ZrNb7Ni (Imm2); PET-OMat-S (machine-learned potential); transverse wave speed cT in a polycrystalline solid: 1.837 km s⁻¹; Debye temperature from elastic constants: 237.0 K
Rb₂Na₂Mg₃CdBi₄ (Fmm2); PET-MAD-S 1.6 (machine-learned potential); transverse wave speed cT in a polycrystalline solid: 1.481 km s⁻¹; Debye temperature from elastic constants: 151.6 K
BaMgO₂ (Pnma); r2SCAN; transverse wave speed cT in a polycrystalline solid: 2.977 km s⁻¹; Debye temperature from elastic constants: 394.7 K
Sr4Pb4Si3Ge (Pm); MACE-MPA-0 (machine-learned potential); transverse wave speed cT in a polycrystalline solid: 1.344 km s⁻¹; Debye temperature from elastic constants: 146.8 K
Sr₄Ag₃AuBi₄ (P4̄3m); HSE06; transverse wave speed cT in a polycrystalline solid: 1.559 km s⁻¹; Debye temperature from elastic constants: 165.9 K
BeZn₂TeSe₂ (Cm); PET-OMAD-S+D3(BJ) (machine-learned potential); transverse wave speed cT in a polycrystalline solid: 2.369 km s⁻¹; Debye temperature from elastic constants: 283.1 K
Mg₂Pb₂Se₃Te (P1); PBEsol (remark: doubtful: it relaxed to a cell whose proportions differ from the given one's by over 8%); transverse wave speed cT in a polycrystalline solid: 1.789 km s⁻¹; Debye temperature from elastic constants: 199.7 K
Au₈SiGeO₈ (P4̄); r2SCAN; transverse wave speed cT in a polycrystalline solid: 1.071 km s⁻¹
Cs₂Rb₂Cd₄SbAs₃ (I4mm); PBEsol; transverse wave speed cT in a polycrystalline solid: 1.522 km s⁻¹; Debye temperature from elastic constants: 160.2 K
Sr3CaCu2Sb2 (P-4m2); PBEsol; transverse wave speed cT in a polycrystalline solid: 2.182 km s⁻¹; Debye temperature from elastic constants: 237.4 K
Sn₃Si₃N₈ (Cc); PBEsol; transverse wave speed cT in a polycrystalline solid: 3.670 km s⁻¹; Debye temperature from elastic constants: 515.0 K
FePd₄ (I4/m); r2SCAN; transverse wave speed cT in a polycrystalline solid: 2.217 km s⁻¹; Debye temperature from elastic constants: 304.9 K